Simulation summary

- HF-induced splitting of the Si–N bond in a water-solvated silicon nitride cluster (Si(NH2)3-N(SiH3)2), associative pathway, 3 additional explicit waters, etchant concentration 1 mol/L: ωB97M-V/C-PCM//B3LYP-D4 (remark: this method missed its lab check; in ωB97M-V/SMD it lies below a neighboring minimum, so is no barrier from that side) G(TS5, Si–N cleavage) − G(separated reactants) at 25 °C 14.8 kJ mol⁻¹
- amorphous oxide of In and Zn in the atomic ratio 1:3, O atom (bonded to 2 In and 2 Zn; 3.18 Å from the defect) at an O vacancy (charge 0; the missing O was bonded to 1 In and 3 Zn; nearest metals Zn at 1.7 Å, Zn at 1.8 Å, In at 2.0 Å, Zn at 2.4 Å and In at 3.3 Å): LAK on r2SCAN geometries (remark: such values missed their lab check; a learned potential made the glass) ¹⁷O C_Q -1.29 MHz
- CCC* + C* formation from the star isomer of C4* on the Al-terminated (110) surface of Al3Ti, star-C4: three bare carbon atoms around a fourth: optB88-vdW//rev-vdW-DF2 (remark: not checked against measurements) ΔEr (each adsorbed species calculated separately) -1.02 eV
- β-trisilicon tetranitride, point defect P_N, charge -1, spin 1/2, on the N site with 3 Si at a mean 1.74 Å, about C1 symmetry, nucleus: Si with 3 N at 1.75 to 1.76 Å, 1 P at 2.18 Å and 1 Si at 2.45 Å, with the most spin: r2SCAN on HSE06 geometries (remark: this charge is never the stable one) net unpaired spin inside the atomic Voronoi polyhedron 0.324 electrons